Compound & Case & Functional & Remark & Result \\
\hline
rutile titanium dioxide & argon interstitial defect (Ar_{i}) & DD-RSH-CAM & the guest may have taken a host atom's site & minimum Ar–Ti interatomic distance in charge state +2 2.42 Å \\
rhombohedral barium titanate & argon interstitial defect (Ar_{i}) & hybrid DFT (HSE06) & - & minimum Ar–Ti interatomic distance in charge state +4 2.38 Å \\